antipolar Pbca-ZrO₂ with 6.25% of the host cations replaced by aluminum and 1.56% of the oxygen sites left vacant to compensate, lattice-matched to the polar phase's (111) plane under -1% biaxial strain, own minimum-energy orientation, cation disorder from a single Zr₃₀Al₂O₆₃ SQS by r²SCAN+rVV10 (remark: not checked against measurements; the polar phase is strongly distorted) => energy relative to the polar o-phase (Pca2_1) film 1.7 meV per formula unit
otherwise H-passivated 4H-SiC(0001), reaction SiCl3CH3(g) → SiCl2CH3* + Cl* (dissociative adsorption) at two neighbouring top atoms (bare Si and bare Si), periodic surface cell, 0.98 nm² by ωB97M-V//r²SCAN+rVV10 (remark: not checked against measurements; its electronic state is in doubt) => energy of reaction, from isolated reactants to product -3.14 eV
Ru, point defect Ni_Ru by DFT-r2SCAN (remark: the same calculation in PBEsol missed its lab check) => diagonal component of the isotropic elastic dipole tensor, P11 = P22 = P33 (positive for lattice expansion) -5.2 eV
monoclinic HfO₂ (P2₁/c, No. 14), point defect Rhᵢ, total spin moment of 1 μB in the +4 charge state and 0 μB in the +3 charge state by HSE06 + one-dimensional multiphonon theory (remark: an unsure charge correction; the host also self-traps holes; the repulsion is overstated; such values missed their lab check badly, and real capture can be far faster) => hole capture cross-section σp at room temperature via direct multiphonon emission, defect charge q = +3 before capture 1.6e-23 cm², hole capture cross-section σp at 450 K via direct multiphonon emission, defect charge q = +3 before capture 3.6e-22 cm², hole capture coefficient Cp at room temperature by direct multiphonon capture, initial charge state +3 1.1e-16 cm³/s, thermal activation energy of σp near 300 K, hole capture by the defect in charge state +3 0.21 eV
clean TiN(100) surface, reaction RuO4 → RuO2* + O* + O* (in which further bonds part too), simulation cell cross-section 1.16 nm² by r²SCAN+rVV10 (remark: this method missed its lab check on barriers; a higher saddle may lie on the way; other bonds change too; the adsorbed molecule has a nearly broken bond) => activation barrier from the adsorbed state 1.77 eV
polar orthorhombic (Pca21) Hf0.5Zr0.5O2 with Gd on 12.5% of the cation sites and compensating vacancies on 3.12% of the O sites, (111) film at -2% biaxial strain, one quasi-random Hf14Zr14Gd4O62 cell by r²SCAN+rVV10 (remark: not checked against measurements) => lattice parameter a 5.221 Å, b-axis lattice parameter 5.061 Å, c-axis lattice constant 5.123 Å
Si substituting for Al at the Σ5 (210)[001] symmetric tilt grain boundary in CsCl-type RuAl, substituting on the most open Al site, one solute atom per 1.19 nm² by DFT-r2SCAN (remark: not checked against measurements) => segregation energy relative to a substitutional site in bulk RuAl (negative = favorable segregation) 0.61 eV
CpIr(CO)2/SiH₃N(CH₃)₂ thermal ALD process for IrSi on Si-terminated IrSi(011) (b < a < c), doses: 10 Pa for 2 s then 100 Pa for 10 s, with 5 s purges by a mean-field microkinetic model on optB88-vdW//rev-vdW-DF2 (worse than guessing on published processes) (remark: this model missed its lab check; growth from the precursor alone may be false; the precursor already loosens a ligand as it lands; the model has no sink for the precursor's carbon, so any that stays limits growth; self-limited growth, off the film's composition) => net GPC (Ir, 400 °C) 12 atoms/nm², net GPC (Si, 400 °C) 20 atoms/nm²
RuH₂(PF₃)₂(a) → RuH(PF₃)₂(a) + H(a) on the (110) face of CsCl-prototype RuSi terminated by both Ru and Si by RPBE//rev-vdW-DF2 (remark: this method puts whole depositions too far uphill) => surface reaction energy ΔE, each adsorbate in its own cell 0.17 eV
hexagonal Laves phase LuOs₂, relaxed using the r2SCAN functional by LAK + Boltzmann transport with a constant mean free path (remark: the same calculation in r2SCAN missed its lab check; a component's sign depends on the scattering that is assumed; so anisotropic that a polycrystal's value can lie far from the mean) => ordinary RH (B ∥ a, B → 0, 295 K) 0.862 ×10⁻¹⁰ m³/C, low-field ordinary Hall coeff. (295 K, B ∥ c, n-type negative) 3.29 ×10⁻¹⁰ m³/C, orientation-averaged normal Hall coefficient at 295 K (low field, negative for n-type conduction) 1.67 ×10⁻¹⁰ m³/C
dissociative attachment process e + C₅F₁₂ → F + CF₃CFCF₂CF₂CF₃⁻ in the gas phase, parent molecule: perfluoropentane by r²SCAN-D4//ωB97X-D3(BJ) (remark: not checked against measurements) => 0 K thermochemical limit for the reaction 2.16 eV
monoclinic InGaZnO₄ (P2/m, No. 10), V_Ga-Si_Ga, Ga and Zn ordered in rows, charge -1, spin 1/2, about C1 symmetry, nucleus: Zn with 4 O at 1.91 to 2.01 Å, 2.27 Å from the atom with the most spin by PBEsol on HSE06 geometries (remark: this charge is never the stable one) => ⁶⁷Zn electric quadrupole coupling e²qQ/h -15.7 MHz, local spin population from Voronoi analysis 0.051 electrons